TaFePt2 [P4/mmm]
functional: DFT-r2SCAN
density of states within about 0.4 eV of the Fermi level: 0.641 states/eV per atom
spin polarisation near the Fermi level: -0.06 %
largest spin moment on one atom: 2.268 μB

NdH2O2Cl [P21/m]
functional: DFT-r2SCAN
magnetic moment: 0.50 μB/atom

orthorhombic La2TiZnBiAsO2 [I212121, #24]
functional: SevenNet-l3i5 (machine-learned potential)
volume: 21.5 Å³/atom

TiVO3 [R-3]
functional: DFT-PBEsol
calculated gap between filled and empty levels: 0.120 eV
calculated widest gap near the Fermi level: 0.326 eV

chalcopyrite GaAs0.5Sb0.5(110) slab, 6.3 Å thick
functional: DFT-HSE06
mean distance to the nearest neighbour: 2.497 Å
distance between the film's outermost nuclei: 4.842 Å
shortest distance between two atoms: 2.422 Å

orthorhombic Ge2Si7C [Imm2, #44], Sn_Ge (next to 2 C and 2 Si), Sn doping level: 10%
functional: HISS
calculated widest gap near the Fermi level: 0.586 eV
calculated gap between filled and empty levels: 0.586 eV

monoclinic LaRuSn [C2/m, #12]
functional: DFT-r2SCAN
density of states within about 0.4 eV of the Fermi level: 0.461 states/eV per atom

Zr6CO2, (10-10) film, about 15 Å thick (on the ordered crystal's own axes), with Se for the outermost O
functional: vdW-DF3-opt2
work function: 3.96 eV

trigonal TiV3C2Ge2 [P3m1, #156], neutral Ge_V (site 2 of 3), 32-atom supercell, referenced to the pure elements
functional: r2SCAN+D3(BJ)-ATM
formation energy: 4.92 eV

Y3Ni2CuAl3 [P-62m]
functional: DFT-HSE06
density of states within about 0.2 eV of the Fermi level: 0.484 states/eV per atom

rhombohedral CaGeTe2 [R-3m, #166]
functional: DFT-HSE06
calculated widest gap near the Fermi level: 2.085 eV
calculated gap between filled and empty levels: 2.085 eV

tetragonal Ag2ZnSiTe4 [I-42m, #121], neutral Zn_Si, 32-atom supercell, referenced to the pure elements
functional: DFT-HSE06
remark: doubtful: it includes the strain energy of another functional's geometry
formation energy: 0.19 eV

LTO La2NiO4, P_O (next to 2 Ni), P doping level: 6.25%
functional: DFT-PBEsol
density of states within about 0.4 eV of the Fermi level: 0.320 states/eV per atom
spin polarisation near the Fermi level: -27.39 %
net spin moment of the cell: 2.997 μB
largest spin moment on one atom: 1.011 μB

tetragonal LaScIn(100) slab [P4/nmm, #129], 9.4 Å thick
functional: DFT (LDA)
remark: doubtful: it includes the strain energy of another functional's geometry
surface energy: 1.10 J/m2

Hf2Ge [I4/mcm], Sr substituting for Hf, 1 in 16
functional: optB88-vdW
density of states within about 0.4 eV of the Fermi level: 0.608 states/eV per atom

trigonal Nb4VC2N3 [P3m1, #156], neutral v_N (site 3 of 3), cell size N_atoms = 40
functional: GAM
density of states within about 0.4 eV of the Fermi level: 0.504 states/eV per atom

monoclinic ordered In0.875Al0.125P0.5As0.5 [Cm, #8], Sb_P (site 2 of 4), substituted fraction x = 1/12
functional: DFT (LDA)
remark: doubtful: it includes the strain energy of another functional's geometry
substitution energy: 0.45 eV

Pb3SnSSe3 [R3m]
functional: DFT-r2SCAN
calculated widest gap near the Fermi level: 0.392 eV
calculated gap between filled and empty levels: 0.392 eV

tetragonal ordered LaAs0.5Sb0.5(110) slab [P4/mmm, #123], 9.4 Å thick
functional: DFT-PBEsol
surface energy: 0.58 J/m2

zinc-blende MgSe [F-43m], Mn substituting for Mg, 1 in 27
functional: DD-r2SCANH
calculated widest gap near the Fermi level: 4.411 eV
calculated gap between filled and empty levels: 4.411 eV
net spin moment of the cell: 5 μB
largest spin moment on one atom: 4.540 μB
experimental value: undoped MgSe (zinc blende, F-43m): band gap 4.05 eV (300 K)

trigonal SnSi11 [P31m, #157], neutral V_Si (site 2 of 5), in the tin-rich limit, using a cell of 36 atoms
functional: DFT-r2SCAN
remark: doubtful
formation energy: 3.04 eV

tetragonal ZrO2, Ag_Zr, Ag doping level: 12.5%
functional: evGW0@r2SCAN
calculated widest gap near the Fermi level: 2.962 eV
calculated gap between filled and empty levels: 1.418 eV
experimental value: undoped ZrO2 (tetragonal, P42/nmc): band gap 5.8 eV

orthorhombic NaCNS(110) slab [Pnma, #62], 9.6 Å thick
functional: r2SCAN+D3(BJ)
surface energy: 0.36 J/m2

gamma''-FeN
functional: PBEsol+SOC
density of states within about 0.4 eV of the Fermi level: 0.720 states/eV per atom